DFT results

## HfS2I2 [#12]
r2SCAN results
r2SCAN band gap without spin-orbit coupling: 1.81 eV

## K2S2 [#194]
r2SCAN results
r2SCAN band gap without spin-orbit coupling: 1.96 eV

## Rb3TlBr4 [#139]
r2SCAN results
r2SCAN band gap without spin-orbit coupling: 3.83 eV

## K2PtP2 [#63]
r2SCAN results
r2SCAN band gap without spin-orbit coupling: 0.64 eV

## Cs2CaTa2O7 [#139]
r2SCAN results
r2SCAN band gap without spin-orbit coupling: 2.57 eV

## Rb4TeS [P4/mmm]
r2SCAN results
r2SCAN band gap without spin-orbit coupling: 2.26 eV

## Y2GeS5 [P21/c]
r2SCAN results
r2SCAN band gap without spin-orbit coupling: 2.28 eV

## C16H22La2O14P4 [#2]
r2SCAN results
r2SCAN band gap without spin-orbit coupling: 4.15 eV

## CaAtBr [#12]
r2SCAN results
r2SCAN band gap without spin-orbit coupling: 4.01 eV

## Cd2(AsO4)F [#15]
r2SCAN results
r2SCAN band gap without spin-orbit coupling: 2.52 eV

## Na5SiAs3 [#14]
r2SCAN results
r2SCAN band gap without spin-orbit coupling: 1.40 eV

## BaB2Se6 [Cmce]
r2SCAN results
r2SCAN band gap without spin-orbit coupling: 2.05 eV